GGA-PBEsol gives the band of the O-H stretch of OH bonded to Mg and Si (one mode per cell) at the reacting site after the step Mg-O-H* + HfCl4 → Mg-O-HfCl3* + HCl (earlier: MgCp2 binds at O-H and loses Cp as CpH, then H2O replaces the grafted group's Cp with OH, releasing CpH) on OH-terminated α-cristobalite SiO₂(101) with 4.9 single Si-OH groups per nm² (computational cell 1.6 nm² in area) (remark: such values missed their lab check in r2SCAN+rVV10; the product may have lower forms) a harmonic frequency ω of 3602 cm^-1.